According to LAK, CdMn<sub>2</sub>Br<sub>6</sub> (P-31m, No. 162) (remark: doubtful) has a direction-averaged hole mass m<sub>h</sub> (harmonic mean) of 1.069 m_e.
According to r²SCAN, stannite Ag2CdGeSe4 (I-42m) (remark: doubtful: the gap is so narrow that the bands may be inverted) has a direction-averaged hole mass m<sub>h</sub> (harmonic mean) of 0.140 m_e.
At the r²SCAN level, Cs<sub>2</sub>Ni<sub>3</sub>Te<sub>4</sub> (Fmmm, No. 69) (remark: doubtful) shows a direction-averaged hole mass m<sub>h</sub> (harmonic mean) of 0.796 m_e.
At the r2SCAN+D3(BJ) level, Mg<sub>2</sub>Zn<sub>3</sub>SSe<sub>4</sub> (Imm2, No. 44) shows a direction-averaged hole mass m<sub>h</sub> (harmonic mean) of 0.489 m_e.
According to r²SCAN, Cd<sub>5</sub>HgS<sub>3</sub>Te<sub>3</sub> (Cm, No. 8) has a direction-averaged hole mass m<sub>h</sub> (harmonic mean) of 0.244 m_e.
According to r2SCAN+D3(BJ), Hf<sub>2</sub>Zr<sub>2</sub>SnS<sub>10</sub> (C2/m, No. 12) has a direction-averaged hole mass m<sub>h</sub> (harmonic mean) of 0.838 m_e.
According to PBEsol+D3(BJ), Ba<sub>4</sub>SrAu<sub>2</sub>O<sub>8</sub> (I4/mmm, No. 139) has a direction-averaged hole mass m<sub>h</sub> (harmonic mean) of 1.629 m_e.
At the r²SCAN level, RbKMn<sub>2</sub>Cl<sub>6</sub> (Cmmm, No. 65) (remark: doubtful) shows a direction-averaged hole mass m<sub>h</sub> (harmonic mean) of 0.651 m_e.